First-principles data

With PBEsol+U, we obtain for Mn2TiO6 (C2/m) a static dielectric constant of 41.9.

Calculations on Be3SrO4 (P-62c) with r2SCAN meta-GGA yield a static dielectric constant of 8.3.